4H-carborundum (P6₃mc, no. 186), complex of Mg at the Si position and P at the C position, 4H polytype, charge 0, spin 1/2, on the quasi-cubic site of C and the quasi-cubic site of Si, about Cs symmetry, nucleus: C with 4 Si at 1.88 to 1.90 Å, 2.83 Å from the atom with the most spin, mean of 2 alike by r2SCAN on HSE06 geometries => spin-up minus spin-down electron count in the atom's Voronoi cell 0.061 electrons
rutile stannic oxide, Mo at the Sn position, charge 0, spin 1, about C2h symmetry, nucleus: Sn with 6 O at 2.05 to 2.07 Å, 3.72 Å from the atom with the most spin, mean of 2 alike by r2SCAN on HSE06 geometries => spin-up minus spin-down electron count in the atom's Voronoi cell 0.004 electrons
baddeleyite-type hafnium dioxide, complex of Zr at the Hf position and Zr at the Hf position, charge -1, spin 1/2, about C1 symmetry, nucleus: Hf with 7 O at 2.04 to 2.26 Å, 3.56 Å from the atom with the most spin by PBEsol on HSE06 geometries => spin-up minus spin-down electron count in the atom's Voronoi cell 0.015 electrons
β-gallia (C2/m, no. 12), complex of Mg at the Ga position and Si at the Ga position, charge +1, spin 1/2, on the Ga site with 4 O at a mean 1.84 Å and the Ga site with 6 O at a mean 2.00 Å, about C1 symmetry, nucleus: Mg with 6 O at 2.00 to 2.14 Å, part of the defect, 2.14 Å from the atom with the most spin by r2SCAN on HSE06 geometries => spin-up minus spin-down electron count in the atom's Voronoi cell -0.004 electrons
monoclinic ZrO2 (P21/c), C on O's site next to Hf on Zr's site, charge +3, spin 1/2, on the O site with 3 Zr at a mean 2.09 Å, about C1 symmetry, nucleus: Hf with 6 O at 2.03 to 2.30 Å and 1 C at 2.46 Å, part of the defect, 2.46 Å from the atom with the most spin by PBEsol on HSE06 geometries => spin-up minus spin-down electron count in the atom's Voronoi cell 0.054 electrons
hafnium orthosilicate (I4₁/amd, no. 141), complex of Y at the Hf position and a H interstitial defect, charge +1, spin 1/2, about C1 symmetry, nucleus: O with 1 Si at 1.60 Å and 2 Hf at 2.12 to 2.26 Å, 2.63 Å from the atom with the most spin by r2SCAN on HSE06 geometries => spin-up minus spin-down electron count in the atom's Voronoi cell 0.053 electrons
diamond cubic Si (Fd-3m), interstitial Cl, charge 0, spin 1/2, about C2 symmetry, nucleus: Si with 1 Cl at 2.17 Å and 3 Si at 2.31 to 2.37 Å, with the most spin, mean of 2 alike by DD-PBE0 on HSE06 geometries (remark: the cell is far too small for this state; sensitive to the k-mesh) => spin-up minus spin-down electron count in the atom's Voronoi cell 0.064 electrons
hexagonal gallium(III) nitride, complex of Li at the Ga position and Mn at the Ga position, charge 0, spin 1, about Cs symmetry, nucleus: Mn with 4 N at 1.71 to 1.84 Å, part of the defect and with the most spin by DD-PBE0 on HSE06 geometries => spin-up minus spin-down electron count in the atom's Voronoi cell 2.050 electrons
cubic gallium(III) arsenide, complex of Si at the Ga position and a missing Ga atom, charge 0, spin 1, about C1 symmetry, nucleus: Si with 4 As at 2.36 to 2.40 Å, part of the defect, 6.11 Å from the atom with the most spin by HSE06 (remark: the ground state is unsure) => spin-up minus spin-down electron count in the atom's Voronoi cell 0.007 electrons, integrated p spin density inside the atomic PAW sphere 0.002 electrons, d-orbital spin population in the atom's PAW sphere 0.001 electrons
diamond (carbon), vanadium on a lattice site, charge -1, spin 1, about Td symmetry, nucleus: V with 12 C at 1.82 to 2.57 Å, part of the defect and with the most spin by DD-PBE0 on HSE06 geometries => spin-up minus spin-down electron count in the atom's Voronoi cell 1.653 electrons
sinoite (disilicon dinitride oxide), complex of B at the Si position and P at the Si position, charge -1, spin 1/2, about C1 symmetry, nucleus: Si with 1 O at 1.63 Å and 3 N at 1.71 to 1.73 Å, 4.65 Å from the atom with the most spin by PBEsol on HSE06 geometries (remark: this charge is never the stable one) => spin-up minus spin-down electron count in the atom's Voronoi cell 0.010 electrons
bixbyite yttrium(III) oxide, Si at the Y position, charge +2, spin 1/2, on the Y site with 6 O at a mean 2.28 Å, about C1 symmetry, nucleus: Y with 6 O at 2.21 to 2.53 Å, 2.34 Å from the atom with the most spin by DD-PBE0 on HSE06 geometries => spin-up minus spin-down electron count in the atom's Voronoi cell -0.006 electrons
HfZrO4 (Pc), C on O's site next to N on O's site, polar orthorhombic phase, Hf and Zr in alternate (001) planes, charge 0, spin 1/2, on the O site with 2 Hf and 2 Zr at a mean 2.19 Å and the O site with 2 Hf and 2 Zr at a mean 2.19 Å, about C1 symmetry, nucleus: Hf with 6 O at 2.02 to 2.22 Å and 1 N at 2.41 Å, 3.63 Å from the atom with the most spin by DD-PBE0 on HSE06 geometries => spin-up minus spin-down electron count in the atom's Voronoi cell 0.024 electrons
zinc-blende indium(III) phosphide, complex of O at the P position and O at the P position, charge +1, spin 1/2, about Cs symmetry, nucleus: P with 4 In at 2.56 Å, 6.53 Å from the atom with the most spin, mean of 2 alike by DD-PBE0 on HSE06 geometries (remark: this charge is never the stable one) => spin-up minus spin-down electron count in the atom's Voronoi cell 0.012 electrons
rutile titania (P4₂/mnm, no. 136), Tc at the Ti position, charge +2, spin 1/2, about C2 symmetry, nucleus: Tc with 6 O at 1.74 to 2.12 Å, part of the defect and with the most spin by DD-PBE0 on HSE06 geometries => spin-up minus spin-down electron count in the atom's Voronoi cell 0.765 electrons
zinc-blende gallium(III) phosphide, complex of Mg at the Ga position and a H interstitial defect, charge -1, spin 1/2, about Cs symmetry, nucleus: P with 4 Ga at 2.35 to 2.37 Å, 2.37 Å from the atom with the most spin by r2SCAN on HSE06 geometries (remark: this charge is never the stable one) => spin-up minus spin-down electron count in the atom's Voronoi cell 0.066 electrons